Computed values

Sc₂BiO₄Br, (101) thin film, about 7 Å thick (on the ordered crystal's own axes), with Se for the outermost O by HSEsol -> calculated E_gap 3.5 eV
sinoite (Si₂N₂O), antimony at the silicon position, 1 in 12 by SevenNet-l3i5 (machine-learned potential) -> energy of substitution 5.7 eV
(110)-oriented HfNF surface (space group F4̄3m), 5.4 Å film by PET-OMAD-S (machine-learned potential) -> surface energy per unit area 1.3 J/m^2
Ta₂AsP (space group P6̄m2) by DFT-r2SCAN -> N(E) within ~0.2 eV of E_F 0.150 states/eV per atom
Bi3SbSe3Te3, I substituting for Se (next to 3 Bi) in a sheet, 1 in 6 by SevenNet-0 (machine-learned potential) -> energy of substitution -0.3 eV
tantalum niobium sulfide TaNbS₄, two-dimensional crystal by optB88-vdW (remark: doubtful) -> N(E) within ~0.4 eV of E_F 0.643 states/eV per atom
magnesium cadmium oxide MgCd₂O₃ (space group P3̄m1), (101̄0) face, 5.6 Å film by DFT (LDA) -> ionisation energy 6.0 eV
(112̄0)-oriented PtCoOSe surface (space group R3m), 7.9 Å film by revPBE -> work function φ 4.7 eV
tin lead silicide Sn₂PbSi (space group P2₁/m), (010) face, 8.9 Å film by r²SCAN+SOC -> N(E) within ~0.2 eV of E_F 0.307 states/eV per atom
In5P2As3 (space group Cm), neutral In-on-As antisite (site 3 of 3), 30-atom cell by DFT-PBEsol (remark: doubtful: the moment doesn't fit the electron count, so bands are partly filled on this k-mesh) -> total spin magnetic moment of the cell 0.533 μB, maximum local spin moment 0.079 μB
1T-TaSe₂ (space group P3̄m1), two-dimensional crystal, 3 layers by optB88-vdW -> N(E) within ~0.2 eV of E_F 0.581 states/eV per atom
InGaP2 (space group P3m1), (11-20) surface, 8.0 Å film by HSE06@PBE -> ionisation energy 5.8 eV
(110)-oriented Li₃PS₂Se₂ surface (space group Fmm2), 8.7 Å film by HSE06@PBE (remark: doubtful: the step to a band edge, which was taken from another method's bands, may not hold here) -> calculated lowest direct bandgap 3.373 eV
Ta₂Nb₂MoWP₆ (space group Amm2) by DFT-PBE -> mean atomic volume 16 Å³ per atom
strontium calcium zinc phosphide SrCaZn₄P₄ (space group C2/m) by DFT-PBE (remark: doubtful: it includes the strain energy of another functional's geometry) -> E_mix (ref. CaZn₂P₂ and SrZn₂P₂, both P3̄m1) 5.257 meV per atom
zirconium titanium oxide ZrTiO₄ (space group I4̄m2), neutral titanium antisite on the zirconium site, under +1.6% of biaxial strain in the (001) plane, 30-atom cell, from the pure elements by MACE-MPA-0+D3(BJ) (machine-learned potential) -> formation energy 0.9 eV
nickel vanadium telluride NiVTe₄ (space group P2₁/m), (010) face, 7.2 Å film by DFT-PBE (remark: doubtful: it includes the strain energy of another functional's geometry) -> surface energy per unit area 0.4 J/m^2
α-HGaO2 (space group Pnma), (010) surface, 7.4 Å film by DFT-PBE -> ionisation energy 6.7 eV
indium aluminum nitride In₃AlN₄ (space group P3m1), carbon at the nitrogen position (site 4 of 4), 1 in 16 by DFT (LDA) -> calculated HOMO-LUMO energy gap ΔE_HL 0.000 eV, calculated widest gap in the density of states around E_F 0.209 eV
Bi₂Sb₄Te₉ (space group C2/m), two-dimensional crystal, 2 layers by PBE+D3(BJ) -> ionisation energy 4.8 eV
hafnium telluride HfTe₂ (space group P3̄m1), two-dimensional crystal, 4 layers by PBE+D3(BJ) -> nearest-neighbor distance averaged over all atoms 2.872 Å, z_max − z_min of the atomic positions 23.41 Å, mean interlayer distance 6.599 Å
Au4Cu (space group C2/m), (001) surface, 17.5 Å film by DFT (LDA) (remark: doubtful: it includes the strain energy of another functional's geometry) -> surface energy per unit area 1.2 J/m^2 [measured: Cu0.2Au0.8 (alloy): mean surface energy 1.14 J/m² (1123 K)]
niobium phosphide NbP (space group I4₁md), (110) face, 12.9 Å film by DFT-PBE -> work function φ 4.0 eV
Au3Bi (space group Pmmn), (100) surface, 4.6 Å film by DFT-PBEsol (remark: doubtful) -> N(E) within ~0.2 eV of E_F 0.329 states/eV per atom
(110)-oriented pyrite-type ZnSe₂ surface, 6.6 Å film by DFT-PBE -> calculated lowest direct bandgap 0.825 eV
intermetallic CoCuAl₄ (space group P4/mmm) by DFT-PBEsol -> a-axis length 4.127 Å, cell length c 5.359 Å
NiTe (space group R-3m), sheet, 3 layers by DFT-r2SCAN -> N(E) within ~0.2 eV of E_F 0.670 states/eV per atom
YScSi₂O₇ (space group C2), nitrogen at the oxygen position (site 4 of 4), 4.76% N by DFT-PBEsol -> total spin magnetic moment of the cell 1 μB
Al, lead at a substitutional site, 3.7% Pb by DFT-r2SCAN -> N(E) within ~0.4 eV of E_F 0.426 states/eV per atom
pyrite IrSe₂ by MACE-MPA-0 (machine-learned potential) -> heat of formation -0.3 eV atom⁻¹
Cd₃SSeTe (space group Imm2) by PBE+D3(BJ)+SOC (remark: doubtful: the gap is so narrow that the bands may be inverted) -> effective mass of electrons 0.05 m_0
HfSnO4 (space group Cmmm), (010) surface, 10.3 Å film by DFT-PBEsol -> ionisation energy 7.0 eV